{"formula": "clean (11-20) surface of AlN", "case": "reaction AsH3(g) → AsH2* + H* (dissociative adsorption; AsH2 goes to the Al atom and H to the N atom) at two bonded surface atoms (bare Al and bare N), in-plane supercell area of 1.07 nm²", "xc": "r2SCAN+rVV10", "change in outward dipole moment per cell from the initial surface to the transition state [e Å]": -0.11, "Δμz (outward), adsorbed-product state minus pre-step surface [e Å]": -0.33}
{"formula": "GaN(10-10) surface with one NH2 bonded to each topmost Ga atom and one H to each topmost N atom", "case": "reaction N-Ga(NMe2)2* + NH3 → N-Ga(NH2)(NMe2)* + HNMe2 (co-reactant's ligand exchange; following N-H* + Ga(NMe2)3 → N-Ga(NMe2)2* + HNMe2; the grafted Ga is bonded to one NH and one NH2 of the surface), in-plane supercell area of 0.99 nm²", "xc": "r2SCAN+rVV10", "outward dipole of the supercell after the reaction and removal of any gaseous by-product, minus that of the pre-reaction surface [e Å]": 0.30}
{"formula": "α-cristobalite SiO2(101) with 4.9 single silanols per nm²", "case": "reaction Zn-O-H* + LaCp3 → Zn-O-La(C5H5)2* + CpH (next cycle's ligand exchange; following O-H* + ZnMe2 → O-ZnMe* + CH4 and then O-ZnMe* + H2O → O-Zn(OH)* + CH4; the grafted Zn is bonded to one O and one OH of the surface), 1.63 nm² cell", "xc": "r2SCAN+rVV10", "remark": "other bonds change too", "change in outward dipole moment per cell from the initial surface to the transition state [e Å]": 0.76, "vacuum-aligned highest occupied eigenvalue of the slab in the final state without any gas-phase product [eV]": -5.73, "vacuum-referenced LUMO level of the slab after the step and desorption of any gaseous product [eV]": -1.73, "outward dipole of the supercell after the reaction and removal of any gaseous by-product, minus that of the pre-reaction surface [e Å]": 0.49}
{"formula": "Si(111), with one OH on each top Si atom", "case": "reaction O-H* + AlMe3 → O-AlMe2* + CH4 (first ligand exchange), 1.15 nm² cell", "xc": "r2SCAN+rVV10", "change in outward dipole moment per cell from the initial surface to the transition state [e Å]": -0.13, "Hirshfeld net atomic charge of the reacting oxygen in the activated complex [e]": -0.26, "Hirshfeld net atomic charge of the reacting hydrogen in the activated complex [e]": 0.10, "Hirshfeld net atomic charge of the reacting aluminum in the activated complex [e]": 0.47, "Hirshfeld net atomic charge of the reacting carbon in the activated complex [e]": -0.23, "outward dipole of the supercell after the reaction and removal of any gaseous by-product, minus that of the pre-reaction surface [e Å]": -0.26}